Simulation summary

Task: estimate the DD-PBE0 on HSE06 geometries result for Ta on the Hf site in HZO in Pc, #7 (polar orthorhombic phase, Hf and Zr in alternate (001) planes, charge 0, spin 1/2, about C1 symmetry, nucleus: Hf with 7 O at 2.03 to 2.27 Å, 3.77 Å from the atom with the most spin).
Answer: spin density integrated over the atom's Voronoi cell 0.005 electrons

Task: estimate the PBEsol on HSE06 geometries result for P on Si's site next to a vacancy of Si in ZrSiO4 in I41/amd (charge 0, spin 1/2, about Cs symmetry, nucleus: P with 4 O at 1.53 to 1.55 Å, part of the defect, 3.4 Å from the atom with the most spin).
Answer: spin density integrated over the atom's Voronoi cell 0.000 electrons

Q: What does PBEsol on HSE06 geometries give for W on Hf's site next to Zr on Hf's site in monoclinic HfO2 in P21/c (charge 0, spin 1, about C1 symmetry, nucleus: W with 7 O at 2.02 to 2.20 Å, part of the defect and with the most spin)?
A: The spin density integrated over the atom's Voronoi cell is 1.375 electrons.

Q: What does HSE06 give for W on the Si site in 3C-silicon carbide in F4̄3m, #216 (3C polytype, charge +1, spin 1/2, about D2d symmetry, nucleus: Si with 4 C at 1.88 to 1.89 Å, 6.18 Å from the atom with the most spin, mean of 8 alike)?
A: The spin density integrated over the atom's Voronoi cell is 0.001 electrons.